Formula, System, Method, Remark, "E_seg at the most favorable segregation site, relative to a substitutional site in bulk Ru (negative if bound) [eV]"
S in hcp Ru at the symmetric tilt grain boundary with boundary plane (20-21) and rotation axis [1-210], area per solute atom of 0.72 nm², r2SCAN meta-GGA, this method missed its lab check, -1.59